{"compound": "HfSe2(0001) (P-3m1)/Bi2Ti4O11(201) (C2/c), coincidence cell 2", "method": "r²SCAN+rVV10 with HSE06 band edges", "valence band discontinuity ΔE_v (positive if higher in HfSe2) [eV]": 2.79, "conduction band discontinuity ΔE_c (positive if higher in HfSe2) [eV]": 0.237}
{"compound": "Xe(110) (Fm-3m)/ScNiSb(110) (F-43m)", "method": "r²SCAN+rVV10 with HSE06 band edges", "valence band discontinuity ΔE_v (positive if higher in Xe) [eV]": -5.10, "conduction band discontinuity ΔE_c (positive if higher in Xe) [eV]": 1.50}